tetragonal ZrO2, under biaxial strain of +3% in the (001) plane; PBEsol; lattice parameter a 3.694 Å; c lattice constant 5.121 Å; calculated density 5.854 g/cm³; avg. NN distance r_NN 2.104 Å; smallest first-neighbour distance of oxygen 2.104 Å; d_max from O to its first coordination shell 2.104 Å [experiment: unstrained ZrO2 (tetragonal, P42/nmc): a = 5.11 Å (face-centred fluorite-type cell), density = 6.1 g/cm³ (high-temperature form)]